Simulation summary

According to DFT-PBEsol, CdPb3S5Sn (space group R3m, rhombohedral) (-1% strain applied along the [0001] axis) has a lowest Γ-point phonon frequency excluding acoustic modes (imaginary reported as negative) of 36.39 cm-1.